Computed values

* CuAsSe₂ (Cm, no. 8): r2SCAN+rVV10 formation energy -0.1 eV/atom; vs measured: CuAsSe2 (phase not stated): formation enthalpy = -73.8 kJ/mol (298 K, EMF)
* MnCoSi₄ (Pmmm, no. 47): DFT (r2SCAN) density 5.01 g/cm³, cohesive energy 4.69 eV/atom, states at Fermi level 0.14 per eV per atom
* GaSiSe (R-3m, no. 166): hybrid DFT (HSE06) computed band gap 1.9 eV
* KNO3 (P4bm): DFT (PBE) density 2.19 g/cm³, energy above competing phases 26 meV/atom, cohesive energy 4.09 eV/atom; vs measured: KNO3 (Pnma): cohesive energy = 1804.1 kJ/mol (298 K); KNO3 (niter, orthorhombic, Pnma): density = 2.1 g/cm³